TiTa2Si3C6 [P3m1, #156], strained +1.2% in shear between [0001] and [11-20] by r2SCAN meta-GGA → ⟨dNN⟩ 1.955 Å, minimum distance from Si to its nearest neighbors 1.920 Å, longest center-to-vertex distance in the Si coordination polyhedron 1.949 Å
In2Al5As4Bi3 [R3m, #160] by GGA-PBEsol → VRH shear modulus G 22.98 GPa, modulus of elasticity (Hill average) 59.96 GPa, elastic stiffness constant C11 84.44 GPa, elastic stiffness constant C12 36.35 GPa, elastic stiffness constant C13 30.36 GPa, elastic stiffness constant C33 96.87 GPa
Mn9CoPt2 [P-3m1] by PBEsol+SOC (remark: not the ground state) → total magnetic moment per atom 0.27 μ_B/atom
Pt2PdTeS5 [Cm, #8] by SCAN+rVV10 → formation energy -0.48 eV atom⁻¹